First-principles data

Q: What does rev-vdW-DF2 on r2SCAN+rVV10 geometries give for the reaction Si-CH3 + HF → Si-F + CH4 of one molecule with one Si-CH3 bond in Si40C44H60 model of a-SiC:H at 42 at% H (minimum from a search over such bonds) (remark: the same calculation in r2SCAN+rVV10 missed its lab check on reaction energies; the glass is a bond-switching model)?
A: The E_products − E_reactants (free molecule and empty glass as reactants, byproduct removed to the gas phase) is -1.72 eV.

Task: estimate the scalar-relativistic r2SCAN result for an isolated pair of neutral K and Zn atoms (lowest electronic state found).
Answer: ε_HOMO(R = 1.1 Å) -2.56 eV, ε_HOMO(R = 1.2 Å) -2.54 eV, ε_HOMO(R = 1.3 Å) -2.50 eV, ε_HOMO(R = 1.4 Å) -2.45 eV, ε_HOMO(R = 1.5 Å) -2.38 eV and ε_HOMO(R = 1.6 Å) -2.31 eV